Calculated properties

We ran HSE06 + spin-orbit coupling on Ca2Zn2As3 [C2/m, monoclinic] and found that its undoped carriers of each sign (600 K) is 2.4e+16 per cm³ and its undoped carriers of each sign (900 K) is 6.4e+17 per cm³. When free holes in SbAs3Se6 [P2_1/m, monoclinic] is calculated with r²SCAN + spin-orbit coupling (remark: The undoped crystal's own electrons and holes change the coefficient by 10 μV/K or more up to 10¹⁸ per cm³ at 600 K and up to 10¹⁹ at 900 K, and the second set's often at heavier doping and lower temperature too. Those values, of which some even have their sign reversed, hang on the gap, and on giving electrons and holes the same relaxation time. r2SCAN usually makes a gap too narrow. HSE06 gives these bands a gap of 0.91 eV), the Seebeck coefficient at 900 K (doping 1e+18 per cm³) is -148 μV/K, the Seebeck coefficient at 900 K (doping 1e+19 per cm³) is 284 μV/K, the Seebeck coefficient at 900 K (doping 1e+20 per cm³) is 280 μV/K and the Seebeck coefficient at 900 K (doping 1e+21 per cm³) is 112 μV/K.